Computed values

1. fourth transition state in the aqueous cleavage of the Si-N bond of Si(NH2)2(OH)-NHSiH3 (a cluster model of silicon nitride) by acid hydrolysis with H3O⁺, 4 further explicit waters, etchant at 1 mol/L, associative path; at this point: Si-O forms: ωB97M-V/SMD//B3LYP-D4 Si-N Wiberg bond order (bond to the leaving group) 0.69, intrinsic atomic orbital charge on the central Si 1.79 e, intrinsic atomic orbital charge on the leaving N -1.17 e, Si-O Wiberg bond order (forming bond) 0.11
2. the second intermediate in the aqueous cleavage of the Si-N bond of SiF2-NH in the ring SiF2NH(SiH2NH)3 (a cluster model of silicon nitride) by HF, 3 further explicit waters, etchant at 1 mol/L, associative path; at this point: adduct: ωB97M-V/SMD//B3LYP-D4 Si-N Wiberg bond order (bond to the leaving group) 0.54, intrinsic atomic orbital charge on the central Si 1.94 e, intrinsic atomic orbital charge on the leaving N -0.97 e
3. first intermediate in the aqueous cleavage of the Si-N bond of Si(OSiH3)(NH2)2-NHSiH3 (a cluster model of silicon oxynitride) by F⁻ with NH4⁺, 3 further explicit waters, etchant at 1 mol/L, its parts already together, associative path; at this point: adduct: ωB97M-V/SMD//B3LYP-D4 Si-N Wiberg bond order (bond to the leaving group) 0.74, intrinsic atomic orbital charge on the central Si 1.78 e, intrinsic atomic orbital charge on the leaving N -1.18 e, Si-F Wiberg bond order (new bond) 0.42